{"compound": "VO(AsO4)", "space_group": "Cc", "system": "element: Li", "method": "r²SCAN+U", "average Li insertion potential [V]": 3.73, "theoretical specific capacity for lithium insertion [mAh/g]": 126}
{"compound": "monoclinic BaVCl3", "space_group": "P2_1/m", "method": "r²SCAN+U", "mean atomic volume [Å³/atom]": 26}